Calculated properties

Calculations on LiAgLu2Te4 (P2/m, #10) with SCAN+rVV10 yield a ΔE_mix vs. P-3m1 LiLuTe2 and P-3m1 AgLuTe2 of 2.481 meV atom⁻¹.